Compound; Case; Method; Remark; Result
V_O at the 180° (010) DW in polar o-phase HfO₂ (Pca2_1); with the tetragonal pattern kept and the polar layers in register, at -1% biaxial strain across the polar axis, charge 0, defect at (0.25, 0.75, 0.25) of the non-polar parent's cell, 3-fold O site, one defect per 53 Å² of wall, wall moving with oxygen staying in its cation tetrahedron; PBEsol on r²SCAN+rVV10 geometries; not checked against measurements; "barrier for the wall to step through the defect (easier direction) 0.095 eV; barrier for the wall to step through the defect (harder direction) 0.095 eV; highest overall climb for the wall to pass the defect (easier direction) 0.245 eV; highest overall climb for the wall to pass the defect (harder direction) 0.246 eV; barrier for the same area of wall without the defect 0.182 eV"
W-doped 180° (010) domain wall (W on the Hf site) in the polar orthorhombic Pca2_1 phase of HfO₂; defect at (0, 0, 0) of the nonpolar prototype cell, charge state +2, one per 53 Å² of a wall that preserves the tetragonal pattern and polar-layer registry and moves with each O staying in its cation tetrahedron; LDA on r²SCAN+rVV10 geometries; "not checked against measurements; uncorrected for its images' field, which can attract the wall; may be far too low, as this method favours a form midway through the step"; "barrier for the wall to step through the defect (easier direction) 0.464 eV; barrier for the wall to step through the defect (harder direction) 0.630 eV"
Zn substituting for Ga at the 180° domain wall on (213̄0) in wurtzite GaN; kinked IDB*, kink spacing 2½ cells, migrating by kink motion, charge state -1, one defect per 87 Å² of wall; PBEsol on r²SCAN+rVV10 geometries; "not checked against measurements; uncorrected for its images' field, which can attract the wall"; "barrier for the wall to step through the defect (easier direction) 1.036 eV; barrier for the wall to step through the defect (harder direction) 1.039 eV; highest overall climb for the wall to pass the defect (easier direction) 1.198 eV; highest overall climb for the wall to pass the defect (harder direction) 1.237 eV"
P substituting for N at the 180° domain wall on (213̄0) in wurtzite GaN; kinked IDB*, kink spacing 2½ cells, migrating by kink motion, charge state 0, one defect per 87 Å² of wall; r²SCAN+rVV10; not checked against measurements; "barrier for the wall to step through the defect (easier direction) 0.981 eV; barrier for the wall to step through the defect (harder direction) 0.988 eV; highest overall climb for the wall to pass the defect (easier direction) 1.284 eV; highest overall climb for the wall to pass the defect (harder direction) 1.315 eV; barrier for the same area of wall without the defect 1.138 eV"
Fe-for-Ti substitution complexed with V_O at a tetragonal BaTiO₃ 180° DW (wall plane (100)); a and b fixed to the SrTiO₃ lattice, charge state +1, defect pair at (0.5, 0.5, 0.5) and (0.5, 0, 0.5) in the nonpolar parent cell, wall area 65 Å² per pair, wall kept planar during motion; PBEsol on r²SCAN+rVV10 geometries; "not checked against measurements; sensitive to the k-mesh; uncorrected for its images' field, which can attract the wall"; "barrier for the wall to step through the defect (easier direction) 0.209 eV; barrier for the wall to step through the defect (harder direction) 0.209 eV; highest overall climb for the wall to pass the defect (easier direction) 0.313 eV; highest overall climb for the wall to pass the defect (harder direction) 0.314 eV"